| compound | space group | case | method | result |
|---|---|---|---|---|
| rocksalt InN | - | +1.5% biaxial strain in the (001) plane | GGA-PBEsol | lowest optical phonon at the zone centre (negative if imaginary) 218.5 cm⁻¹ |
| TaWMo2Se8 | Pmm2 | - | GGA-PBE | calculated band gap 0.0 eV |